First-principles data

According to ωB97X-D3(BJ), the reactant complex of the gas-phase reaction MoO2Br2 + Si(OH)(CH3)(OSiH3)2 → MoO(OSi(CH3)(OSiH3)2)(OH)Br2 (singlet; second reactant: a molecular model of a silanol beside a methyl; surface modeled: a low-k organosilicate) has an entropy with respect to the infinitely separated reactants (298 K, 1 bar) of -203.3 J/(mol K) and a Hirshfeld fragment charge (first reactant) of -0.04 e.
At the ωB97X-D3(BJ) level, the reactant complex of the gas-phase reaction Hf(CH3O)3Cp + SiH(NH2)3 → HfH(CH3O)3 + Si(NH2)3(cyclo[CHCHCHCHCH]) (singlet; second reactant: a molecular model of a hydride on nitride; surface modeled: silicon nitride) shows an entropy with respect to the infinitely separated reactants (298 K, 1 bar) of -222.0 J/(mol K), an additional inter-reactant Hf–N bond distance of 2.32 Å, a MBO(Hf–N) for the additional bond between reactants 1 and 2 of 0.47, an additional inter-reactant O–Si bond distance of 2.02 Å, a MBO(O–Si) for the additional bond between reactants 1 and 2 of 0.42 and a Hirshfeld fragment charge (first reactant) of 0.03 e.
According to ωB97X-D3(BJ), the reactant complex of the gas-phase ligand exchange CoCp2 + AlH3 → CoHCp + AlH2Cp (spin doublet) has an entropy with respect to the infinitely separated reactants (298 K, 1 bar) of -142.6 J/(mol K), a Hirshfeld fragment charge (first reactant) of 0.22 e and a N_α − N_β on the first reactant fragment of 1.00.
At the ωB97X-D3(BJ) level, the reactant complex of the gas-phase ligand exchange Ni(CH2CHCH2)Cp + AlCl3 → NiCpCl + Al(CH2CHCH2)Cl2 (singlet state) (remark: spin-contaminated) shows an entropy with respect to the infinitely separated reactants (298 K, 1 bar) of -182.2 J/(mol K), an additional inter-reactant Ni–Al bond distance of 2.62 Å, a MBO(Ni–Al) for the additional bond between reactants 1 and 2 of 0.24, an additional inter-reactant C–Al bond distance of 2.67 Å and a Hirshfeld fragment charge (first reactant) of 0.34 e.
According to ωB97X-D3(BJ), the product complex for the gas-phase ligand-exchange reaction WF6 + AlH(CH3)2 → WHF5 + Al(CH3)2F (singlet state) has an entropy with respect to the infinitely separated reactants (298 K, 1 bar) of -163.0 J/(mol K), an additional inter-reactant F–Al bond distance of 1.85 Å, a MBO(F–Al) for the additional bond between reactants 1 and 2 of 0.52 and a Hirshfeld fragment charge (first reactant) of -0.13 e.
According to ωB97X-D3(BJ), a reaction intermediate of WCl6 + AlI3 → WCl5I + AlClI2 (ligand exchange, gas phase) (on the singlet surface but off the reaction path, with the old bonds as well as the new) has an entropy with respect to the infinitely separated reactants (298 K, 1 bar) of -164.9 J/(mol K) and a Hirshfeld fragment charge (first reactant) of 0.02 e.
At the ωB97X-D3(BJ) level, the initial complex of MoOCl3 with AlI3 on the gas-phase ligand-exchange pathway to MoOCl2I + AlClI2 (spin doublet) shows an entropy with respect to the infinitely separated reactants (298 K, 1 bar) of -191.9 J/(mol K), an additional inter-reactant O–Al bond distance of 1.86 Å, a MBO(O–Al) for the additional bond between reactants 1 and 2 of 0.65, a Hirshfeld fragment charge (first reactant) of -0.01 e and a N_α − N_β on the first reactant fragment of 0.98.
According to ωB97X-D3(BJ), the product complex for the gas-phase ligand-exchange reaction RuF5 + Si2H6 → RuHF4 + SiH3SiH2F (quartet state) has an entropy with respect to the infinitely separated reactants (298 K, 1 bar) of -123.0 J/(mol K), a Hirshfeld fragment charge (first reactant) of -0.25 e and a N_α − N_β on the first reactant fragment of 3.02.
At the ωB97X-D3(BJ) level, a reaction intermediate of TiI4 + BCl3 → TiClI3 + BCl2I (ligand exchange, gas phase) (singlet, both breaking and forming bonds present) shows an entropy with respect to the infinitely separated reactants (298 K, 1 bar) of -152.1 J/(mol K) and a Hirshfeld fragment charge (first reactant) of 0.16 e.
At the ωB97X-D3(BJ) (ωB97X-V for some structures) level, the reactant complex of the gas-phase oxidative addition Ru(cymene) + HI → RuH(cymene)I (triplet; cymene: p-cymene) shows an entropy with respect to the infinitely separated reactants (298 K, 1 bar) of -133.0 J/(mol K).
At the ωB97X-D3(BJ) level, the reactant complex of the gas-phase abstraction Ru(C2H5)Cp(CO)2 + CH3 → Ru(C2H4)Cp(CO)2 + CH4 (spin doublet) shows an entropy with respect to the infinitely separated reactants (298 K, 1 bar) of -97.5 J/(mol K), a Hirshfeld fragment charge (first reactant) of -0.01 e and a N_α − N_β on the first reactant fragment of 0.04.
At the ωB97X-D3(BJ) level, the IrCl2···HCl complex in the exit channel of the gas-phase abstraction reaction between IrCl3 and atomic hydrogen (quartet state) shows an entropy with respect to the infinitely separated reactants (298 K, 1 bar) of -73.0 J/(mol K), a Hirshfeld fragment charge (first reactant) of -0.15 e and a N_α − N_β on the first reactant fragment of 3.00.
According to ωB97X-D3(BJ), the reactant-complex minimum on the gas-phase potential energy surface for the oxidative addition Co(CO)2(NO) + CH3CH2I → Co(C2H5)I(CO)2(NO) (singlet state) (remark: spin-contaminated) has an entropy with respect to the infinitely separated reactants (298 K, 1 bar) of -164.7 J/(mol K), a Hirshfeld fragment charge (first reactant) of -0.24 e and a magnitude of the net spin population on the first reactant's atoms of 0.01.
According to ωB97X-D3(BJ), the reactant complex of the gas-phase protolysis Cu(acac)2 + CH3OH → Cu(CH3O)(acac) + Hacac (doublet; Hacac: acetylacetone (enol), acac: acetylacetonate) has an entropy with respect to the infinitely separated reactants (298 K, 1 bar) of -138.0 J/(mol K), a Hirshfeld fragment charge (first reactant) of -0.05 e and a N_α − N_β on the first reactant fragment of 1.00.
At the ωB97X-D3(BJ) level, the reactant complex of the gas-phase abstraction Ni(tmeda)Cl2 + CH3 → Ni(tmeda)Cl + CH3Cl (doublet; tmeda: tetramethylethylenediamine) (remark: spin-contaminated) shows an entropy with respect to the infinitely separated reactants (298 K, 1 bar) of -169.3 J/(mol K), an additional inter-reactant Ni–C bond distance of 1.97 Å, a MBO(Ni–C) for the additional bond between reactants 1 and 2 of 0.87, a Hirshfeld fragment charge (first reactant) of 0.00 e and a N_α − N_β on the first reactant fragment of 1.29.
According to ωB97X-D3(BJ), a reaction intermediate of TiCl4 + AlH3 → TiHCl3 + AlH2Cl (ligand exchange, gas phase) (singlet, both breaking and forming bonds present) has an entropy with respect to the infinitely separated reactants (298 K, 1 bar) of -132.1 J/(mol K), an additional inter-reactant Ti–Al bond distance of 3.01 Å, a MBO(Ti–Al) for the additional bond between reactants 1 and 2 of 0.23 and a Hirshfeld fragment charge (first reactant) of 0.04 e.